Simulation summary

Task: estimate the ωB97M-V/SMD//B3LYP-D4 result for the corner-site Si(OH)-Si bond of a Si10 cluster model of H-terminated Si(111), oxidized in water by a H2O2 + HF mixture (3 additional explicit water molecules, 1 M preassociated etchant, stepwise oxidation) (remark: this method missed its lab check).
Answer: gas-phase electronic contribution to the activation free energy at 25 °C 48.7 kJ mol⁻¹, contribution of implicit solvation to the free energy of activation at 25 °C 7.1 kJ mol⁻¹, ΔZPE‡ at 25 °C -3.6 kJ mol⁻¹, thermal enthalpy contribution to the Gibbs free energy of activation at 25 °C 4.5 kJ mol⁻¹ and entropy term (-TΔS) of the free energy barrier at 25 °C 46.5 kJ mol⁻¹

Q: What does RPBE give for diffusion of the interstitial N along the coincidence interface of tetragonal MoSi2(110) with N-terminated TiN(111) (4:9 heterointerface supercell, azimuthal angle 0.1°, misfit strain of 0.9% and 0.6% accommodated in TiN) (remark: the same calculation in r2SCAN missed its lab check; an idealized interface)?
A: The E_seg relative to the same defect in bulk MoSi2 (negative = bound) is -2.91 eV.

Task: estimate the PBEsol (partly with r²SCAN force constants) + T-matrix and Boltzmann transport result for Sn on As's site in zinc-blende InAs (F-43m) (charge +1, 2 unpaired electrons, no free-carrier scattering, 1e20 defects/cm³) (remark: the same calculation in r2SCAN missed its lab check on dopants that give free carriers; leaves out scattering by the defect's spin or reorientation; rough, as its electronic state depends on the k-points; the host's gap nearly or wholly closes in this functional).
Answer: average mass-only phonon-defect scattering rate at 0.5 THz 0.012 ns⁻¹, average mass-only phonon-defect scattering rate at 1 THz 0.44 ns⁻¹, average mass-only phonon-defect scattering rate at 1.5 THz 4.3 ns⁻¹ and average mass-only phonon-defect scattering rate at 2 THz 2.2 ns⁻¹

Task: estimate the PBEsol on HSE06 geometries result for Ge-site Mn (Mn(Ge)) in rutile germanium(IV) oxide (P4_2/mnm) (charge -1, spin 2, about D2h symmetry, nucleus: O with 3 Ge at 1.84 to 1.90 Å, 4.4 Å from the atom with the most spin, mean of 2 alike).
Answer: ¹⁷O isotropic hyperfine coupling constant -9.01 MHz, anisotropic part b of the ¹⁷O hyperfine interaction (A∥ = a_iso + 2b) -0.16 MHz, CQ(¹⁷O) 7.44 MHz and site spin magnetisation (Voronoi-cell integration) 0.008 electrons

Task: estimate the r²SCAN result for a Ga atom (with a share of the trapped electrons; neighbours O at 1.87, 1.91 and 1.97 Å; nearest metal Ga at 2.40 Å; 1.56 Å from the defect) at an O vacancy holding one H (charge -1; as H on metal; the missing O was bonded to 3 Ga; nearest metals Ga at 1.6 Å, Ga at 1.7 Å, Ga at 2.1 Å, Ga at 3.2 Å and Ga at 3.6 Å) in a-GaZnO (Ga:Zn = 5:1) (remark: such values missed their lab check; a learned potential made the glass; metals trap two of the electrons).
Answer: ⁷¹Ga quadrupole coupling C_Q (eQV_zz/h) -31.8 MHz and quadrupolar asymmetry 0.72

Task: estimate the r²SCAN+rVV10 result for the etch step (*Si)(*SiH)Si(OH)2 + H2O(g) + H2O(g) → (*Si)Si(OH)3 + *SiH2 + H2O(g) (H2O breaking the Si-Si chain bond, with a second H2O as the proton's relay; once the site has reacted with 1 H2O) on hydrogen-terminated silicon (110) with one Si-H bond per top-layer atom (simulation box with 1.25 nm² in-plane area) (remark: its k-points omit Γ, so the gap may be too wide).
Answer: slab HOMO energy vs. vacuum before the reaction step -5.18 eV, pre-reaction lowest unoccupied energy level of the slab with respect to vacuum -3.14 eV and E_HOMO − E_vac of the slab (after the step, any gaseous product desorbed) -5.00 eV

Task: estimate the LDA on r²SCAN+rVV10 geometries result for an unsupported 6-cation-layer ZrO2 (001) slab cleaved from the monoclinic P21/c phase (p(2×1), clean surfaces, 2 Sm on Zr sites plus 1 O vacancy per 54 Å², dopants one cation layer below the surface) (remark: the same calculation in r2SCAN+rVV10 missed its lab check; includes a lasting rearrangement of the host; the doped film is only metastable with the dopants in the middle; includes a rearrangement of a face with the dopants in the middle).
Answer: E_seg, energy with the dopants at the segregated site minus that with them at the film center -0.501 eV per Sm

Task: estimate the HSE06 on r²SCAN geometries result for an O atom (bonded to 1 Ga and 2 Zn at 1.79 to 1.95 Å) in a-GaZnO (Ga:Zn = 1:1) (defect-free quenched configuration #3) (remark: such values missed their lab check; a learned potential made the glass).
Answer: ¹⁷O NMR quadrupolar coupling parameter C_Q 4.34 MHz

Task: estimate the HSE result for Ge-site Ru (Ru(Ge)) in ordered GeSe0.75S0.25 (P-1) (ordered alloy, Wyckoff site 2i with 1 S and 2 Se neighbors at an average distance of 2.53 Å, chemical potentials of the pure elements) (remark: a hybrid suits this metal reservoir poorly; not checked against measurements).
Answer: formation energy ΔEf with the Fermi level at the center of the bandgap 0.12 eV, energetically most favorable charge state, Fermi level halfway between VBM and CBM 0.00 e, ΔEf(q = 0) with the Fermi energy at the VBM 0.12 eV, ΔEf(q = -1) with the Fermi energy at the VBM 1.22 eV and ΔEf(q = -2) with the Fermi energy at the VBM 2.47 eV

Task: estimate the PBEsol ΔSCF on r²SCAN geometries result for the Li–In complex (Li(Ga)–In(Ga)) in hexagonal gallium mononitride (charge -2, atom: In with 4 N at 2.06 to 2.14 Å, part of the defect) (remark: such values missed their lab check, which had only other elements).
Answer: In 3d binding energy minus that of indium substituting for gallium in charge state 0 -0.91 eV

Task: estimate the rev-vdW-DF2 result for the reaction AlH3(N(CH3)3)* → AlH3* + N(CH3)3* on Al-terminated θ-CuAl2(001) precovered with 3.3 (Cp) per nm² (1.83 nm² cell) (remark: this method missed its lab check on clean surfaces' barriers; the barrier may be far too high, as the path may not begin at the reactant's lowest pose; the saddle has no imaginary mode on a rigid slab; the surface itself rearranges; the layer rearranges into a higher form than its reference, and a lower one may exist; the search may have missed a lower arrangement of the layer; the clean surface's cell may differ in width).
Answer: change in transition-state energy from the clean surface, with both energies relative to the gas 0.92 eV

Task: estimate the LAK on r²SCAN geometries result for an In atom (neighbours O at 2.11, 2.11, 2.11, 2.16 and 2.17 Å; nearest metal In at 3.06 Å; 4.85 Å from the defect) at an O vacancy with one H 2.0 Å away (charge 0; as H on metal; the missing O was bonded to 2 In and 2 Zn; the metals nearest to the vacant site are In at 2.1 Å, In at 2.2 Å, Zn at 2.2 Å, Zn at 2.4 Å and Zn at 3.4 Å) in amorphous phase of In-Ga-Zn-O with 2:1:1 cation stoichiometry (remark: not checked against measurements; a learned potential made the glass; it may ionize in a larger cell; the isotropic part lacks core polarization; this form is never the stable one in HSE06).
Answer: isotropic hyperfine constant A_iso of ¹¹⁵In 94.0 MHz, ¹¹⁵In A-tensor principal value (smallest by absolute value) 92.0 MHz, principal ¹¹⁵In hyperfine coupling constant of intermediate magnitude 92.0 MHz and largest-magnitude eigenvalue of the In-115 hyperfine matrix 97.0 MHz

Q: What does DD-PBE0 on HSE06 geometries give for a Ti interstitial (Ti(i)) in alpha-germanium (at the measured lattice, charge +1, spin 3/2, about Td symmetry, nucleus: Ge with 4 Ge at 2.45 Å, 8.49 Å from the atom with the most spin, mean of 12 alike) (remark: the isotropic part lacks core polarization)?
A: The isotropic hyperfine coupling A_iso of the ⁷³Ge nucleus is -0.56 MHz and the uniaxial part (A∥ − A_iso)/2 of the Ge-73 hyperfine tensor is 0.00 MHz.

Q: What does RPBE//rev-vdW-DF2 give for the surface reaction HN(CH3)2(ads) → N(CH3)2(ads) + H(ads) on ScSi(010) with mixed Sc/Si termination (c < a < b) (remark: not checked against measurements)?
A: The surface reaction energy ΔE, each adsorbate in its own cell is -0.32 eV.

Task: estimate the LAK on r²SCAN geometries result for GaSb (F-43m) with Y on 3.12% of the Ga sites (5.5×10²⁰ cm⁻³) (periodic array of neutral dopants, at the undoped r2SCAN+rVV10 lattice, site symmetry 3m, no spin-orbit coupling) (remark: not checked against measurements; another form is close in energy, and other methods may prefer it).
Answer: ΔE_VBM (doped minus undoped, host cores aligned) 0.088 eV, unfolded spectral weight of the valence band maximum 88 %, Y contribution to the valence band maximum 1.9 %, host-core-aligned shift of the conduction band minimum (CBM) with doping 0.042 eV, conduction-band-edge spectral weight after doping 83 % and percentage contribution of yttrium to the conduction band minimum (CBM) 0.5 %

Task: estimate the DD-r²SCAN result for Al-site Fe (Fe(Al)) in 2H-aluminium nitride (M_tot = 4 μ_B at q = +1, M_tot = 5 μ_B at q = 0) (remark: such barriers missed their lab check, and real ones can be far lower).
Answer: non-radiative hole-capture barrier by Marcus theory, starting from charge state 0 0.00 eV

Task: estimate the r²SCAN ΔSCF on r²SCAN+rVV10 geometries result for a Nb atom (bonded to 5 Cl, and to O of the surface) of intact adsorbed NbCl5 on hydroxylated monoclinic HfO2(-111), with 2.3 terminal OH and 2.3 bridging OH per nm² (coverage 0.76 per nm²) (remark: its lab check passed, but had no case like this; its calibration, in a metal, may not carry over; a bond of the surface opens; less sure, as electrons probably drifted into a level that the hole pulls down; less sure for a transition metal in a compound).
Answer: binding energy Eb of the niobium 3d5/2 level with respect to the vacuum level of the surface without adsorbates (calibrated to one measured line) 212.74 eV

Q: What does HSE06 ΔSCF on r²SCAN+rVV10 geometries give for a Zn atom (in C2H5Zn; bonded to C, and to O of the surface) of the adsorbed product of the step O-H* + ZnEt2 → O-ZnEt* + C2H6 on Si3N4(0001) (β phase, OH: 6.0 nm⁻², NH: 6.0 nm⁻²) (surface coverage 0.67 nm⁻²) (remark: its lab check passed, but had no case like this; the surface is metastable, as it has a lower form; its calibration, in a metal, may not carry over; the product may have lower forms)?
A: The binding energy Eb of the zinc 2p3/2 level with respect to the vacuum level of the surface without adsorbates (calibrated to one measured line) is 1028.59 eV.

Task: estimate the DD-r²SCAN + one-dimensional multiphonon theory with HSE06 coupling result for Ti-site Mn (Mn(Ti)) in tetragonal strontium titanium trioxide (M_tot = 3 μ_B at q = 0, M_tot = 4 μ_B at q = -1) (remark: depends on the cell's size; may include a distortion of the host itself; other routes probably dominate; such values missed their lab check badly, and real capture can be far faster).
Answer: σp(T = 300 K) for direct multiphonon capture of a hole at a defect of charge -1 1.6e-18 cm²

Task: estimate the r²SCAN+rVV10 result for the reaction Al(CH3)3(g) + H* → Al(CH3)2* + CH4(g) (exchange with a surface group; the molecule's C atom bonds to the surface group's H atom, and the rest of the molecule stays on the surface) at a surface N adatom on H-covered InN(0001)-2×2 with N adatoms (1.30 nm² cell).
Answer: ZPVE correction to the energy barrier, referenced to an intermediate -0.14 eV, difference in zero-point energy between the transition state and the separated reactants -0.06 eV, zero-point correction to E_ads before reaction 0.08 eV and ΔZPE of reaction (separated reactants → separated products) 0.02 eV

Task: estimate the transition-state theory with Eckart tunneling on PBE0-D3(BJ)//ωB97X-D3(BJ) result for Ti(CH3)Cl3 + N2H4 → Ti(NH2NH)(CH3)Cl2 + HCl (gas-phase protonolysis) (remark: the same calculation in ωB97M-V missed its lab check on rates).
Answer: log₁₀[k∞(100 °C)/(cm³ molec⁻¹ s⁻¹)] -14.1, log₁₀[k∞(200 °C)/(cm³ molec⁻¹ s⁻¹)] -14.1, log₁₀[k∞(300 °C)/(cm³ molec⁻¹ s⁻¹)] -14.2 and log₁₀[k∞(400 °C)/(cm³ molec⁻¹ s⁻¹)] -14.2

Q: What does G0W0@ωB97X-D3(BJ)//ωB97X-D3(BJ) give for gaseous ZnMe2(NHMe2) (name: (dimethylamine)dimethylzinc) (remark: not checked against measurements)?
A: The IE of occupied level 8, numbered from the top with degenerate levels merged is 14.6 eV, the IE of occupied level 9, numbered from the top with degenerate levels merged is 15.4 eV, the IE of occupied level 10, numbered from the top with degenerate levels merged is 15.9 eV, the IE of occupied level 11, numbered from the top with degenerate levels merged is 16.5 eV, the IE of occupied level 12, numbered from the top with degenerate levels merged is 17.6 eV and the IE of occupied level 13, numbered from the top with degenerate levels merged is 20.9 eV.

Task: estimate the LAK on r²SCAN geometries result for a Ga atom (bonded to 5 O; 3.28 Å from the defect) at an O vacancy holding two H (charge 0; as two H on metals; the missing O was bonded to 3 Ga; nearest metals Ga at 1.9 Å, Ga at 2.2 Å, Ga at 2.6 Å, Ga at 2.7 Å and Ga at 2.9 Å) in non-crystalline Ga2O3 (remark: such values missed their lab check; a learned potential made the glass; the sign means little, as η is near 1).
Answer: ⁷¹Ga quadrupole coupling C_Q (eQV_zz/h) -11.8 MHz

Task: estimate the ωB97M-V//ωB97X-D3(BJ) result for the reactant complex of the gas-phase abstraction Sc(Me-amd)3 + H → Sc(CH3NC(CH3)NCH2)(Me-amd)2 + H2 (doublet; Me-amd: N,N'-dimethylacetamidinate) (remark: not checked against measurements).
Answer: H_rel (298 K, separated reactants as zero) 0.9 kJ mol⁻¹